rhombohedral Bi2Te3 [R-3m], interstitial W; r²SCAN+rVV10; distance from the W atom to its nearest neighbour, Te (charge +3): 2.83 Å; distance from the W atom to its nearest neighbour, Te (charge +2): 2.74 Å; distance from the W atom to its nearest neighbour, Te (charge 0): 2.46 Å